First-principles data

* aluminum indium nitride Al3InN4 (Pm-3m): r2SCAN shear modulus (Hill average) 177.4 GPa, Young's modulus (Hill average) 429.1 GPa, energy of mixing from InN and AlN in the Fm-3m structure 289.2 meV/atom, Poisson's ratio (Hill average) 0.209, longitudinal speed of sound in a polycrystal 9.410 km/s, transverse speed of sound in a polycrystal 5.705 km/s
* Mn-Fe-Sn compound Mn2FeSn (Cmcm): PET-OMat-S (machine-learned potential) shear modulus (Hill average) 59.80 GPa, Young's modulus (Hill average) 139.7 GPa, highest zone-centre vibration of the computed cell 262.8 cm⁻¹, energy of mixing from Mn3Sn and Fe3Sn in the P63/mmc structure 3.774 meV/atom, Poisson's ratio (Hill average) 0.168, longitudinal speed of sound in a polycrystal 4.306 km/s
* Hf4SiC2 (Cmcm): PET-MAD-S 1.6 (machine-learned potential) shear modulus (Hill average) 115.6 GPa, Young's modulus (Hill average) 282.4 GPa, highest zone-centre vibration of the computed cell 610.7 cm⁻¹, Poisson's ratio (Hill average) 0.221, longitudinal speed of sound in a polycrystal 5.206 km/s, transverse speed of sound in a polycrystal 3.114 km/s
* Ca2AlGeP (P21/m): PET-OMat-S+D3(BJ) (machine-learned potential) shear modulus (Hill average) 28.13 GPa, Young's modulus (Hill average) 71.74 GPa, Poisson's ratio (Hill average) 0.275